First-principles data

Within PBEsol+DMFT, a substitutional scandium impurity at the zirconium site in intermetallic Zr2FeAl3 in R-3m (1 in 8) is found to have a largest lasting moment of a d shell in the paramagnet of 1.339 μB and a largest instantaneous moment of a d shell of 2.130 μB. Within r2SCAN, the (110) surface of NaCuC2 in P4/mmm (10.5 Å film) is found to have an electron affinity of 3.84 eV. A substitutional aluminum impurity at the tin site (9-fold site) in intermetallic Y3NiSn5 in P31m (1 in 15) was studied in rev-vdW-DF2, where its density of states within about 0.4 eV of the Fermi level equals 0.593 states/eV per atom. Within optPBE-vdW, Zn substituting for V in VCo3 in Pm-3m (1 in 8) is found to have a density of states within about 0.4 eV of the Fermi level of 1.165 states/eV per atom.